Calculated properties

Mn monomer at a close-packed step on Ag(100)
functional: RPBE
energy at the step's foot relative to the terrace: -0.306 eV